DFT results

Task: estimate the rev-vdW-DF2//r2SCAN+rVV10 result for clean monoclinic HfO2(001) substrate after TiCl4 adsorption (coverage 0.95 per nm², intact) (remark: not checked against measurements; the surface is metastable, as it has a lower form; at best metastable, as a reacted form is lower in r2SCAN+rVV10).
Answer: adsorption energy, defined as E(adsorbate/surface) − E(surface) − E(free adsorbate) -2.40 eV

Q: What does r2SCAN+rVV10 give for α-cristobalite SiO2(101) (4.9 single silanols per nm²) with adsorbed C2F4 (coverage 0.61 per nm², intact) (remark: this method missed its lab check; at best metastable, as a reacted form is lower in r2SCAN+rVV10)?
A: The adsorption energy, defined as E(adsorbate/surface) − E(surface) − E(free adsorbate) is -0.35 eV.

Q: What does r2SCAN+rVV10//rev-vdW-DF2 give for BH2OC(CF3)(CHC(CF3)(O)) adsorbed on Ir(211) (remark: the same calculation in rev-vdW-DF2 missed its lab check; a bond is so stretched that an adsorbate may be little more than its pieces; some starts fell apart, so it may be short-lived)?
A: The energy of adsorption (negative = exothermic) is -3.40 eV and the formation energy relative to BH3(g), H2O(g), CH4(g), HF(g) and H2(g) is 5.59 eV.

Q: What does r2SCAN+rVV10 give for Cl2 adsorbed on silicon (100)-(2×1) with one NH2 and one H on every dimer, the NH2 groups lined up on the same side of the row (coverage 0.85 per nm², intact) (remark: not checked against measurements; at best metastable, as a reacted form is lower in r2SCAN+rVV10)?
A: The adsorption energy, defined as E(adsorbate/surface) − E(surface) − E(free adsorbate) is -0.66 eV.

Q: What does rev-vdW-DF2//r2SCAN+rVV10 give for H2O/Ge(110):H, with each top-layer Ge bonded to a single H (coverage 0.74 per nm², intact) (remark: not checked against measurements)?
A: The adsorption energy, defined as E(adsorbate/surface) − E(surface) − E(free adsorbate) is -0.12 eV.

Q: What does ωB97M-V//r2SCAN+rVV10 give for Sn(NMe2)4 adsorbed on hydroxylated hexagonal La2O3(0001), with 10.0 OH per nm² (coverage 0.83 per nm², intact) (remark: not checked against measurements; one of several forms of this termination; the surface is metastable, as it has a lower form; a bond of the surface opens)?
A: The adsorption energy, defined as E(adsorbate/surface) − E(surface) − E(free adsorbate) is -1.57 eV.

Q: What does HSE06-D3//r2SCAN+rVV10 give for atomic H adsorbed on hydroxylated monoclinic ZrO2(-111), with 2.3 terminal OH, 2.3 bridging OH and 2.3 H2O per nm² (coverage 0.75 per nm²) (remark: not checked against measurements)?
A: The adsorption energy, defined as E(adsorbate/surface) − E(surface) − E(free adsorbate) is -0.91 eV and the adsorption energy with respect to 1/2 H2(g) is 1.35 eV.

Q: What does rev-vdW-DF2 give for CF3COOH adsorbed on TiN(111) terminated by a NH monolayer that continues the N sublattice (coverage 1.08 per nm², intact) (remark: not checked against measurements; an idealized termination)?
A: The adsorption energy, defined as E(adsorbate/surface) − E(surface) − E(free adsorbate) is -0.60 eV.

Q: What does optB88-vdW//rev-vdW-DF2 give for MoBr4 on Zn-precovered Mo(110) (14.3 Zn/nm²) (1.12 nm² cell) (remark: the same calculation in rev-vdW-DF2 missed its lab check on clean surfaces)?
A: The energy of adsorption (negative = exothermic) is -2.49 eV.

Q: What does RPBE//rev-vdW-DF2 give for TiCl3 on Si-terminated C54 TiSi2(111) with 13.2 preadsorbed Si atoms per nm² (1.36 nm² cell) (remark: the same calculation in rev-vdW-DF2 missed its lab check on clean surfaces; the search may have missed a lower arrangement of the layer)?
A: The energy of adsorption (negative = exothermic) is -1.14 eV and the shift in adsorption energy vs. the clean surface (positive if weaker) is -0.25 eV.

Task: estimate the RPBE-D3//r2SCAN+rVV10 result for hexafluoroacetylacetone (enol) adsorbed on bare amorphous InGaZnO4 (coverage 0.86 per nm², intact) (remark: not checked against measurements; one small patch, and a learned potential made the glass; at best metastable, as a reacted form is lower in r2SCAN+rVV10; a bond of the surface opens).
Answer: adsorption energy, defined as E(adsorbate/surface) − E(surface) − E(free adsorbate) -1.32 eV

Task: estimate the r2SCAN+rVV10//rev-vdW-DF2 result for single-atom Cl adsorbate on the Cu(111) facet (remark: the same calculation in rev-vdW-DF2 missed its lab check).
Answer: energy of adsorption (negative = exothermic) -3.66 eV and energy of formation from HCl(g) and H2(g) -1.39 eV